Computed values

ordered Sc0.5In0.5N (R-3m, No. 166), -4.5% [0001] uniaxial strain by optB88-vdW → volume 12.0 Å³/atom
CdZnSe2 (Cm) by PET-OMat-S (machine-learned potential) → volume 26.7 Å³/atom